Simulation summary

compound & space group & theory & principal EFG component V_zz at the Ca site [×10²¹ V/m²] & asymmetry parameter of the electric field gradient at Ca & absolute value of eQV_zz/h at the calcium nucleus [MHz] & max. NQR freq. (Ca) [MHz] & principal EFG component V_zz at the Nb site [×10²¹ V/m²] & asymmetry parameter of the electric field gradient at Nb \\
\hline
Pt3NbCa2Ge4 & P-4m2, tetragonal & r²SCAN & 0.90 & 0.60 & 0.887 & 0.183 & 1.69 & 0.00 \\